First-principles data

## monoclinic HfNbBi₂ [P2₁/m, No. 11]
phonons alone in r²SCAN, at 300 K results
electron mean free path λ at 300 K (r2SCAN): 16.4 nm

## hexagonal titanium diboride
phonons alone in r²SCAN, at 300 K results
electron mean free path λ at 300 K (r2SCAN): 37.8 nm

## LuSc2N2 [P-3m1]
phonons alone in r²SCAN, at 300 K results
electron mean free path λ at 300 K (r2SCAN): 10.5 nm

## trigonal DyGaTe [P3̄m1, No. 164]
phonons alone in r²SCAN, at 300 K results
electron mean free path λ at 300 K (r2SCAN): 6.8 nm

## tetragonal V₃B₄ [P4̄m2, No. 115]
phonons alone in r²SCAN, at 300 K results
electron mean free path λ at 300 K (r2SCAN): 12.8 nm

## fcc scandium dihydride
phonons alone in r²SCAN, at 300 K results
electron mean free path λ at 300 K (r2SCAN): 8.7 nm

## tetragonal ordered Ta₀.₅Nb₂.₅Sn [P4̄m2, No. 115]
phonons alone in r²SCAN, at 300 K results
electron mean free path λ at 300 K (r2SCAN): 0.9 nm

## tetragonal CaNi₂Si₂ [I4/mmm, No. 139]
phonons alone in r²SCAN, at 300 K results
electron mean free path λ at 300 K (r2SCAN): 7.9 nm

## Ti2BeB3 [Imm2]
phonons alone in r²SCAN, at 300 K results
electron mean free path λ at 300 K (r2SCAN): 13.3 nm

## hexagonal Dy₃NiAl₃Ge₂ [P6̄2m, No. 189]
phonons alone in r²SCAN, at 300 K results
electron mean free path λ at 300 K (r2SCAN): 5.9 nm

## cubic NiRh₃Be₁₆Al₄ [P4̄3m, No. 215]
phonons alone in r²SCAN, at 300 K results
electron mean free path λ at 300 K (r2SCAN): 7.3 nm

## cubic Ca₂Pd₆Be [Fm3̄m, No. 225]
phonons alone in r²SCAN, at 300 K results
electron mean free path λ at 300 K (r2SCAN): 25.9 nm